First-principles data

Formula & Space group & Case & Theory & Result \\
\hline
LuNd$_2$Li$_3$Se$_4$S$_2$ & P$\bar{3}$m1 & - & r2SCAN & volume 23.1 Å³/atom \\
MnPdAs & P21/m & - & r2SCAN & magnetic moment 0.00 μB/atom \\
BiBeBa$_2$N & Cmcm & - & r2SCAN & magnetic moment 0.00 μB/atom \\
Mo$_2$VSi$_6$ & C222 & - & r2SCAN & formation energy -0.45 eV/atom \\
YLiSe$_2$ & R$\bar{3}$m & - & an optimally tuned hybrid (PBE-based) & tuned share of exact exchange at short range 36.3 %; spread of the Wannier function that it's tuned on 2.50 Å² \\
NiWB$_2$ & Pnma & - & PBE & formation energy -0.34 eV/atom \\
Fe$_2$BaO$_2$S$_2$ & Pmna & transition: Néel & PBE force theorem, Monte Carlo & Néel temperature by the force theorem 1089 K \\
Ni$_2$Ag$_3$F$_7$ & Cm & - & r2SCAN+U & largest atomic moment 1.73 μB; magnetisation 0.00 T; lead of parallel spins over the best other order -6 meV per magnetic atom \\